Within DFT-HSE06, AgBGe4N4 in No. 215 is found to have a volume of 31 Å³ per atom.
ZrTaCoNi3 in No. 8 (Cm chemical order, 33% hetero-pairs) was studied in DFT-PBEsol, where its formation energy equals -0.3 eV per atom.
Within BEEF-vdW, CaZn2Bi2 in No. 164 is found to have a lowest optical phonon at the zone centre (negative if imaginary) of 31.17 cm⁻¹.
Mn5Ga in Cmmm was studied in optB86b-vdW, where its density of states within about 0.2 eV of the Fermi level equals 1.027 states/eV per atom, its spin polarisation near the Fermi level equals 37.04 % and its largest spin moment on one atom equals 2.582 μB.